Computed values

With r2SCAN+rVV10, we obtain for non-crystalline Se0.77S0.13P0.1 (remark: a learned potential made the glass; this method failed its lab check; its conductivities tend to be low) a Allen-Feldman thermal conductivity (100 K) of 0.116 W/(m K), a Allen-Feldman thermal conductivity (150 K) of 0.121 W/(m K), a Allen-Feldman thermal conductivity (200 K) of 0.123 W/(m K), a Allen-Feldman thermal conductivity (250 K) of 0.124 W/(m K), a Allen-Feldman thermal conductivity (400 K) of 0.125 W/(m K) and a Allen-Feldman thermal conductivity (500 K) of 0.126 W/(m K).
With r2SCAN+rVV10, we obtain for amorphous Si70Al20Ca10 oxynitride with 42% N (remark: a learned potential made the glass) a density of 2.818 g/cm³, a Young's modulus of 143.920 GPa, a mean coordination of the cations of 4.250, a mean bond length of 1.825 Å and a formation energy of -2.204 eV/atom.
With r2SCAN+rVV10, we obtain for amorphous C80B15Si5 at 2.995 g/cm³ (remark: a learned potential made the glass; this method failed its lab check; its conductivities tend to be low) a Allen-Feldman thermal conductivity (100 K) of 0.425 W/(m K), a Allen-Feldman thermal conductivity (150 K) of 0.813 W/(m K), a Allen-Feldman thermal conductivity (200 K) of 1.21 W/(m K), a Allen-Feldman thermal conductivity (250 K) of 1.56 W/(m K), a Allen-Feldman thermal conductivity (400 K) of 2.31 W/(m K) and a Allen-Feldman thermal conductivity (500 K) of 2.60 W/(m K).
With r2SCAN+rVV10, we obtain for amorphous Zn75In17Sn8 oxide (remark: a learned potential made the glass; this method failed its lab check; its conductivities tend to be low) a Allen-Feldman thermal conductivity (600 K) of 0.881 W/(m K).
Calculations on non-crystalline Te0.3S0.25Se0.25Ge0.2 with r2SCAN+rVV10 (remark: a learned potential made the glass; this method failed its lab check; its conductivities tend to be low) yield a Allen-Feldman thermal conductivity (600 K) of 0.133 W/(m K).
With r2SCAN, we obtain for a Li interstitial in non-crystalline O-Zr (33.3 at.% Zr, balance O) (average over sites, Fermi level at the valence band maximum, chemical potential of Li set to bcc metal) (remark: the same calculation in HSE06 failed its lab check; a learned potential made the glass) a formation energy (charge +1) of -4.31 eV and a formation energy (charge 0) of -0.57 eV.
Calculations on non-crystalline In0.51Ge0.29W0.2O1.94 with r2SCAN+rVV10 (remark: a learned potential made the glass) yield a harmonic heat capacity (500 K) of 0.438 J/(g K) and a harmonic heat capacity (600 K) of 0.454 J/(g K).
Calculations on non-crystalline Si0.72Zn0.28O1.72 with r2SCAN+rVV10 (remark: a learned potential made the glass) yield a mean Born charge (O) of -1.66 e, a mean Born charge (Si) of 3.20 e and a mean Born charge (Zn) of 1.97 e.
Calculations on non-crystalline Al0.63Zr0.37O1.69 with r2SCAN+rVV10 (remark: a learned potential made the glass) yield a harmonic heat capacity (100 K) of 0.191 J/(g K), a harmonic heat capacity (150 K) of 0.323 J/(g K), a harmonic heat capacity (200 K) of 0.436 J/(g K), a harmonic heat capacity (250 K) of 0.526 J/(g K), a harmonic heat capacity (300 K) of 0.594 J/(g K) and a harmonic heat capacity (400 K) of 0.685 J/(g K).
With r2SCAN, we obtain for non-crystalline Ta0.6La0.24Al0.16O2.1 (remark: a learned potential made the glass) a static dielectric constant of 19.517.
Calculations on non-crystalline Zr0.79Si0.21Ox with r2SCAN+rVV10 (remark: a learned potential made the glass; this method failed its lab check; its conductivities tend to be low) yield a Allen-Feldman thermal conductivity (100 K) of 0.465 W/(m K), a Allen-Feldman thermal conductivity (150 K) of 0.655 W/(m K), a Allen-Feldman thermal conductivity (200 K) of 0.788 W/(m K), a Allen-Feldman thermal conductivity (250 K) of 0.881 W/(m K), a Allen-Feldman thermal conductivity (400 K) of 1.03 W/(m K) and a Allen-Feldman thermal conductivity (500 K) of 1.08 W/(m K).
With HSE06, we obtain for substitutional As on the Ta site in non-crystalline O-Ta (28.6 at.% Ta, balance O) (remark: this method failed its lab check; a learned potential made the glass) a standard deviation over sites of the transition level above valence band (+1/0) of 0.21 eV, a standard deviation over sites of the transition level above valence band (0/-1) of 0.33 eV, a standard deviation over sites of the transition level above valence band (-1/-2) of 0.35 eV and a standard deviation over sites of the transition level above valence band (0/-2) of 0.26 eV.
With r2SCAN+rVV10, we obtain for non-crystalline Zr0.63Si0.31Hf0.06Ox (remark: a learned potential made the glass; this method failed its lab check; its conductivities tend to be low) a Allen-Feldman thermal conductivity (600 K) of 0.967 W/(m K).
With r2SCAN+rVV10, we obtain for non-crystalline silicon-carbon-nitrogen-hydrogen (35 at.% Si, 11 at.% C, 33 at.% N and 21 at.% H, density 2.278 g/cm³) (remark: a learned potential made the glass) a harmonic heat capacity (100 K) of 0.199 J/(g K), a harmonic heat capacity (150 K) of 0.366 J/(g K), a harmonic heat capacity (200 K) of 0.526 J/(g K), a harmonic heat capacity (250 K) of 0.670 J/(g K), a harmonic heat capacity (300 K) of 0.794 J/(g K) and a harmonic heat capacity (400 K) of 0.984 J/(g K).
With r2SCAN, we obtain for non-crystalline Ti0.59La0.41O1.79 (remark: a learned potential made the glass) a static dielectric constant of 24.634.
Calculations on amorphous Ge48Si12Se40 with r2SCAN+rVV10 (remark: a learned potential made the glass) yield a harmonic heat capacity (100 K) of 0.226 J/(g K), a harmonic heat capacity (150 K) of 0.278 J/(g K), a harmonic heat capacity (200 K) of 0.306 J/(g K), a harmonic heat capacity (250 K) of 0.322 J/(g K), a harmonic heat capacity (300 K) of 0.332 J/(g K) and a harmonic heat capacity (400 K) of 0.342 J/(g K).